First-principles data

Formula  Symmetry  System  lab value  Method  Remark  Result
CoNi3Si8  C2/m  neutral Si vacancy (site 2 of 4), 36-atom cell  -  DFT (PBE)  -  mean outward shift of the defect site's first shell of neighbours 0.051 Å; largest shift of a host atom 0.082 Å
Nb2AsP  Imm2  neutral As vacancy, under -0.75% of biaxial strain in the (001) plane ({001} on the underlying tetragonal axes), 36-atom cell  -  DFT (PBEsol)  -  density of states within about 0.4 eV of the Fermi level 0.379 states/eV per atom
In₄PAs₃  R3m  neutral As monovacancy (VAs) (site 1 of 3), 32-atom cell  -  DFT (PBEsol)  -  theoretical gap between filled and empty levels 0.000 eV
MnCo2  P-3m1  (0001) surface, 17.6 Å film  -  DFT-LDA  doubtful  work function 5.21 eV
InGaPAs  R3m  (11-20) surface, 8.1 Å film  -  r2SCAN meta-GGA  doubtful: it includes the strain energy of another functional's geometry  surface energy 0.57 J/m2
hexagonal WSi₂  -  -  WSi2 (I4/mmm): formation enthalpy -91.8 kJ/mol  r2SCAN+D3(BJ)  -  energy of formation -0.31 eV/atom
Ba₄Se₃S₅  P1  -  -  DFT-LDA  -  hole mass (harmonic mean over directions) 1.258 m_e; shear modulus (Hill average) 12.88 GPa; Young's modulus (Hill average) 35.13 GPa; highest zone-centre vibration of the computed cell 440.3 cm⁻¹; energy of mixing from BaSe2 and BaS2 in the C2/c structure 15.34 meV/atom; Poisson's ratio (Hill average) 0.363
SnPb₄Se₄Te  Cm  neutral Pb monovacancy (VPb) (site 1 of 4), 30-atom cell, from the pure elements  -  r2SCAN meta-GGA  doubtful: it includes the strain energy of another functional's geometry  defect formation energy 1.53 eV